First-principles data

Within PBEsol on HSE06 geometries, a defect pair of substitutional Ti on the Si site and a Si antisite on the C site in 4H-silicon carbide (4H polytype, charge +1, spin 1/2, on the quasi-cubic site of C and the quasi-cubic site of Si, about C3v symmetry, nucleus: Si with 4 C at 1.88 to 2.00 Å, 6.66 Å from the atom with the most spin) is found to have a net spin on the atom (in its Voronoi cell) of 0.013 electrons.

Within HSE06 hybrid DFT, Si on Hf's site next to Si on Hf's site in monoclinic HfO2 (P21/c) (charge +1, spin 1/2, about C1 symmetry, nucleus: Hf with 7 O at 2.03 to 2.27 Å, 3.39 Å from the atom with the most spin) is found to have a net spin on the atom (in its Voronoi cell) of -0.002 electrons and a net d spin on the atom (in its PAW sphere) of -0.003 electrons.

Within DD-PBE0 on HSE06 geometries, a defect pair of a substitutional Au dopant and a substitutional Al dopant in silicon (charge 0, spin 1, about C3v symmetry, nucleus: Si with 3 Si at 2.34 to 2.36 Å and 1 Au at 2.42 Å, 2.42 Å from the atom with the most spin, mean of 3 alike) (remark: the ground state is unsure) is found to have a net spin on the atom (in its Voronoi cell) of 0.220 electrons.

Within PBEsol on HSE06 geometries, a defect pair of substitutional Zr on the Si site and substitutional Ga on the Si site in α-quartz silicon dioxide (charge 0, spin 1/2, about C1 symmetry, nucleus: Si with 4 O at 1.60 to 1.62 Å, 4.84 Å from the atom with the most spin) (remark: HSE06, which gave the structure, may spread the hole too far) is found to have a net spin on the atom (in its Voronoi cell) of 0.000 electrons.

N on P's site next to Si on Ga's site in zinc-blende GaP (F-43m) (charge 0, spin 1/2, about Cs symmetry, nucleus: Ga with 1 N at 2.14 Å and 3 P at 2.39 to 2.40 Å, 3.32 Å from the atom with the most spin, mean of 2 alike) was studied in PBEsol on HSE06 geometries (remark: probably depends on the cell's size), where its net spin on the atom (in its Voronoi cell) equals 0.071 electrons.

A defect pair of substitutional Nb on the Zr site and substitutional Ga on the Zr site in monoclinic zirconium dioxide (charge +1, spin 1/2, about C1 symmetry, nucleus: Nb with 7 O at 1.93 to 2.31 Å, part of the defect, 4.1 Å from the atom with the most spin) was studied in PBEsol on HSE06 geometries (remark: a lower, rearranged state exists), where its net spin on the atom (in its Voronoi cell) equals -0.001 electrons.

Within PBEsol on HSE06 geometries, a defect pair of substitutional Ti on the Si site and a Si antisite on the N site in beta-silicon nitride (charge +2, spin 3/2, on the N site with 3 Si at a mean 1.74 Å, about Cs symmetry, nucleus: Ti with 5 N at 2.34 to 2.75 Å and 3 Si at 2.56 to 2.66 Å, part of the defect and with the most spin) (remark: the ground state is unsure) is found to have a net spin on the atom (in its Voronoi cell) of 2.062 electrons.

Os on Zn's site in wurtzite ZnO (P63mc) (charge +3, spin 1/2, about Cs symmetry, nucleus: Os with 5 O at 1.79 to 2.07 Å, part of the defect and with the most spin) was studied in HSE06 hybrid DFT, where its net spin on the atom (in its Voronoi cell) equals 0.699 electrons, its net s spin on the atom (in its PAW sphere) equals 0.039 electrons, its net p spin on the atom (in its PAW sphere) equals 0.004 electrons, its net d spin on the atom (in its PAW sphere) equals 0.702 electrons and its net f spin on the atom (in its PAW sphere) equals -0.005 electrons.

A defect pair of a vacant O site and substitutional Al on the Y site in cubic yttria (Ia-3, No. 206) (charge -1, spin 1/2, on the Y site with 6 O at a mean 2.28 Å, about C1 symmetry, nucleus: Y with 5 O at 2.24 to 2.36 Å, with the most spin) was studied in DD-PBE0 on HSE06 geometries, where its net spin on the atom (in its Voronoi cell) equals 0.224 electrons.

Au on Hf's site in HfZrO4 (Pc) (polar orthorhombic phase, Hf and Zr in alternate (001) planes, charge -2, spin 1/2, about C1 symmetry, nucleus: Zr with 7 O at 2.05 to 2.23 Å, 3.44 Å from the atom with the most spin) was studied in DD-PBE0 on HSE06 geometries, where its net spin on the atom (in its Voronoi cell) equals 0.000 electrons.

Within PBEsol on HSE06 geometries, Ge on Al's site next to Li on Al's site in wurtzite AlN (P63mc) (charge +1, spin 1, about C1 symmetry, nucleus: Al with 4 N at 1.86 to 1.89 Å, 1.89 Å from the atom with the most spin) (remark: the ground state is unsure) is found to have a net spin on the atom (in its Voronoi cell) of 0.000 electrons.

Within HSE06 hybrid DFT, a defect pair of substitutional P on the Ge site and substitutional Hf on the Ge site in alpha-quartz germania (charge 0, spin 1/2, about C1 symmetry, nucleus: P with 4 O at 1.53 to 1.56 Å, part of the defect, 3.55 Å from the atom with the most spin) (remark: this charge is never the stable one) is found to have a net spin on the atom (in its Voronoi cell) of 0.002 electrons and a net d spin on the atom (in its PAW sphere) of 0.002 electrons.

The Mo interstitial in α-aluminum oxide (R-3c, No. 167) (charge +1, spin 1/2, about Ci symmetry, nucleus: Mo with 6 O at 2.12 to 2.14 Å and 2 Al at 2.26 Å, part of the defect and with the most spin) was studied in DD-PBE0 on HSE06 geometries, where its net spin on the atom (in its Voronoi cell) equals 0.769 electrons.

Within PBEsol on HSE06 geometries, a substitutional Fe dopant in germanium (at the measured lattice, charge -2, spin 2, about D2d symmetry, nucleus: Ge with 4 Ge at 2.43 to 2.46 Å, 4.01 Å from the atom with the most spin, mean of 4 alike) (remark: another electronic state than HSE06's) is found to have a net spin on the atom (in its Voronoi cell) of 0.029 electrons.

Within HSE06 hybrid DFT, a defect pair of the F interstitial and substitutional Mo on the In site in bixbyite indium(III) oxide (charge +1, spin 1/2, on the In site with 6 O at a mean 2.19 Å, about C1 symmetry, nucleus: Mo with 6 O at 1.85 to 2.18 Å and 1 F at 2.07 Å, part of the defect and with the most spin) is found to have a net spin on the atom (in its Voronoi cell) of 0.830 electrons, a net s spin on the atom (in its PAW sphere) of 0.003 electrons, a net p spin on the atom (in its PAW sphere) of 0.001 electrons, a net d spin on the atom (in its PAW sphere) of 0.767 electrons and a net f spin on the atom (in its PAW sphere) of 0.001 electrons.

Substitutional In on the Sn site in rutile stannic oxide (P4_2/mnm, No. 136) (charge +1, spin 1, about C2v symmetry, nucleus: Sn with 6 O at 2.05 to 2.08 Å, 3.64 Å from the atom with the most spin, mean of 4 alike) was studied in r2SCAN on HSE06 geometries, where its net spin on the atom (in its Voronoi cell) equals -0.001 electrons.

Within HSE06 hybrid DFT, a defect pair of substitutional Y on the Hf site and substitutional Y on the Hf site in hafnon (hafnium orthosilicate) (charge 0, spin 1, about C2h symmetry, nucleus: Si with 4 O at 1.59 to 1.68 Å, 1.68 Å from the atom with the most spin, mean of 2 alike) is found to have a net spin on the atom (in its Voronoi cell) of -0.013 electrons, a net s spin on the atom (in its PAW sphere) of -0.004 electrons, a net p spin on the atom (in its PAW sphere) of -0.010 electrons and a net d spin on the atom (in its PAW sphere) of -0.002 electrons.

A defect pair of the Li interstitial and substitutional Cd on the Ga site in gallium(III) nitride (charge +1, spin 1/2, about Cs symmetry, nucleus: Cd with 4 N at 2.10 to 2.21 Å and 1 Li at 2.40 Å, part of the defect, 2.19 Å from the atom with the most spin) was studied in HSE06 hybrid DFT, where its net spin on the atom (in its Voronoi cell) equals 0.038 electrons, its net s spin on the atom (in its PAW sphere) equals -0.015 electrons, its net p spin on the atom (in its PAW sphere) equals 0.027 electrons, its net d spin on the atom (in its PAW sphere) equals 0.036 electrons and its net f spin on the atom (in its PAW sphere) equals 0.003 electrons.

An In antisite on the P site in indium(III) phosphide (charge +2, spin 1, about C3v symmetry, nucleus: In with 3 P at 2.52 to 2.55 Å and 1 In at 2.85 Å, 2.85 Å from the atom with the most spin, mean of 3 alike) was studied in r2SCAN on HSE06 geometries (remark: the ground state is unsure), where its net spin on the atom (in its Voronoi cell) equals 0.171 electrons.